Simulation summary

| formula | space group | case | theory | remark | result |
|---|---|---|---|---|---|
| HfZr2NbO8 (hafnium zirconium niobium oxide) | #166 | - | MACE-MPA-0 (machine-learned potential) | - | C44 154.8 GPa; Poisson's ratio (Voigt–Reuss–Hill average) 0.344; polycrystalline longitudinal sound velocity 7.116 km/s; polycrystalline transverse sound velocity 3.472 km/s; Debye temperature from elastic constants 521.1 K |
| Sr2Cu3InO7 | Pmmm | +2% uniaxial strain along [001], other dimensions held | DFT-PBE | - | DOS within ~0.4 eV of EF 0.259 states/eV per atom; E_strained − E_unstrained 2.402 meV/atom; applied uniaxial stress (σ > 0 for tension) 2.957 GPa |
| HgFeAl4Se8 (mercury iron aluminum selenide) | #216 | - | DFT-r2SCAN | - | net magnetic moment μ 0.3 μ_B/atom |
| Zr3Si5C8 | #156 | uniaxially strained by +2% along [0001] | DFT-PBE | - | volume per atom 13 Å³/atom |
| Sc3GaN4 (scandium gallium nitride) | #123 | applied [100]–[001] shear of +3.6% | DFT-r2SCAN | - | E_strained − E_unstrained 7.587 meV/atom; shearing stress 6.158 GPa |
| RuNi3Ge2Si2 | Pm | - | MACE-MPA-0 (machine-learned potential) | without LO-TO splitting | highest phonon wavenumber at q = 0 (without LO–TO splitting) 349 cm⁻¹ |
| PdFe intermetallic | #221 | - | WC | not the ground state | volume per atom 14 Å³/atom |
| Ti2SiGe | #47 | - | revTPSS | - | DOS within ~0.2 eV of EF 0.574 states/eV per atom |